Computed values

formula & case & method & remark & result \\
\hline
non-crystalline Ga2O3 & Ga atom (neighbours O at 1.88, 1.88, 2.04 and 2.05 Å; H at 1.55 Å; nearest metal Ga at 2.89 Å; 1.55 Å from the defect) at an O vacancy holding one H (charge -1; as H on metal; the missing O was bonded to 3 Ga; nearest metals Ga at 1.5 Å, Ga at 1.8 Å, Ga at 2.2 Å, Ga at 3.3 Å and Ga at 3.4 Å) & r²SCAN ΔSCF & not checked against measurements; a learned potential made the glass; metals trap two of the electrons; without the cell's charged background, about 0.2 eV higher per unit of positive charge & ΔBE(Ga 2p) relative to the Ga mean in the defect-free film -0.49 eV \\
amorphous GaZnO_x (Ga/Zn = 1/1) & Ga atom (neighbours O at 1.84, 1.85 and 1.93 Å; H at 1.71 Å; nearest metal Ga at 2.86 Å; 1.71 Å from the defect) at an O vacancy holding two H (charge +2; as one H on metal and a hydroxyl; the missing O was bonded to 2 Ga and 1 Zn; nearest metals Ga at 1.9 Å, Ga at 1.9 Å, Ga at 3.5 Å, Zn at 3.8 Å and Ga at 3.8 Å) & r²SCAN ΔSCF & not checked against measurements; a learned potential made the glass; includes a lasting rearrangement of the glass; without the cell's charged background, about 0.2 eV higher per unit of positive charge & ΔBE(Ga 2p) relative to the Ga mean in the defect-free film 0.63 eV \\
amorphous InGaO_x (In/Ga = 1/1) & Ga atom (neighbours O at 1.79, 1.83, 1.85 and 1.89 Å; nearest metal In at 2.87 Å), defect-free, quenched sample 5 & HSE06 ΔSCF on r²SCAN geometries & not checked against measurements; a learned potential made the glass & ΔBE(Ga 2p) relative to the Ga mean in the defect-free film -0.37 eV \\
SiO2/GaN(1-100) & Ga atom (bonded to 1 H at 1.54 Å and 3 N at 1.97 to 2.01 Å; bonded to the added H; 0.7 Å into the GaN from the interface) at an N vacancy with added 2 H (charge 0; spin moment 1 μB; 0.3 Å into the amorphous SiO2 from the interface) in a stack & PBEsol ΔSCF on HSE06 geometries & atoms' shifts narrowly missed their lab check; one small model of the interface; the mean of any spin-split line; atoms move off their sites; a lower structure may be missing & Ga 2p core-level shift relative to the same atom in the defect-free structure -0.34 eV \\
amorphous GaZnO_x (Ga/Zn = 5/1) & Ga atom (neighbours O at 1.87, 1.89 and 1.94 Å; H at 1.54 Å; nearest metal Ga at 3.04 Å; 1.54 Å from the defect) at an O vacancy with one H 2.0 Å away (charge -1; as H on metal; the missing O was bonded to 3 Ga; the metals nearest to the vacant site are Ga at 1.2 Å, Ga at 1.5 Å, Ga at 2.9 Å, Ga at 3.3 Å and Ga at 3.5 Å) & r²SCAN ΔSCF & not checked against measurements; a learned potential made the glass; metals trap two of the electrons; includes a lasting rearrangement of the glass; without the cell's charged background, about 0.2 eV higher per unit of positive charge & ΔBE(Ga 2p) relative to the Ga mean in the defect-free film -0.07 eV \\
amorphous indium gallium zinc oxide with an atomic ratio of In:Ga:Zn = 2:3:1 & Ga atom (neighbours O at 1.76, 1.76 and 1.79 Å; nearest metal Zn at 2.90 Å; 2.37 Å from the defect) at an O vacancy (charge +2; the missing O was bonded to 2 In and 2 Ga; nearest metals Ga at 2.4 Å, In at 2.5 Å, Ga at 2.6 Å, In at 2.9 Å and In at 3.6 Å) & HSE06 ΔSCF on r²SCAN geometries & not checked against measurements; a learned potential made the glass; without the cell's charged background, about 0.2 eV higher per unit of positive charge & ΔBE(Ga 2p) relative to the Ga mean in the defect-free film 0.85 eV \\
amorphous indium gallium zinc oxide with an atomic ratio of In:Ga:Zn = 1:3:2 & Ga atom (with a share of the trapped electrons; neighbours O at 1.83, 2.02 and 2.05 Å; nearest metal Zn at 2.37 Å; 1.56 Å from the defect) at an O vacancy holding one H (charge -1; as H on metal; the missing O was bonded to 2 Ga and 1 Zn; nearest metals Ga at 1.6 Å, Zn at 1.7 Å, Ga at 1.9 Å, Ga at 2.9 Å and Zn at 3.4 Å) & r²SCAN ΔSCF & not checked against measurements; a learned potential made the glass; it may ionize in a larger cell; metals trap two of the electrons, and in HSE06 such forms are almost never as stable as charge +1; without the cell's charged background, about 0.2 eV higher per unit of positive charge & ΔBE(Ga 2p) relative to the Ga mean in the defect-free film -0.90 eV \\
amorphous In-Ga-Zn oxide (In:Ga:Zn = 3:2:1) & Ga atom (neighbours O at 1.82, 1.83, 1.90 and 1.97 Å; nearest metal Ga at 2.82 Å; 1.86 Å from the defect) at an O vacancy (charge +2; the missing O was bonded to 1 In and 2 Ga; nearest metals Ga at 1.9 Å, Ga at 2.1 Å, In at 2.1 Å, In at 3.3 Å and Ga at 3.5 Å) & LAK ΔSCF on r²SCAN geometries & not checked against measurements; a learned potential made the glass; includes a lasting rearrangement of the glass; without the cell's charged background, about 0.2 eV higher per unit of positive charge & ΔBE(Ga 2p) relative to the Ga mean in the defect-free film 0.77 eV \\